- ZnSnSe (R3m, rhombohedral): DFT (PBEsol) energy of formation 0.17 eV per atom
- CsPo (Pbam, orthorhombic): r2SCAN+SOC (remark: doubtful: it includes the strain energy of another functional's geometry) energy of formation -0.88 eV per atom